Computed values

formula, theory, remark, "hopping rate per path along the step edge, at its foot, at 25 °C [s⁻¹]", "hopping rate per path along the step edge, at its foot, at 100 °C [s⁻¹]", "hopping rate per path along the step edge, at its foot, at 250 °C [s⁻¹]", "hopping rate per path along the step edge, at its foot, at 400 °C [s⁻¹]"
isolated Pd(ads) at step B (triangular microfacet) of Al(111), transition-state theory on r²SCAN+rVV10, "this method missed its lab check on barriers; the adatom is metastable, as it's lower once it enters or rearranges the surface", 75, 9700, 2.4e+06, 5.3e+07